First-principles data

- the gas-phase oxidative addition CoCp(CO) + NH3 → CoH(NH2)Cp(CO): ωB97X-D3(BJ) Hirshfeld charge on the Co in the first reactant 0.15 e, N-H distance (reacting bond in the second reactant) 1.01 Å, N-H Mayer bond order (reacting bond in the second reactant) 1.00, Hirshfeld charge on the N in the second reactant -0.33 e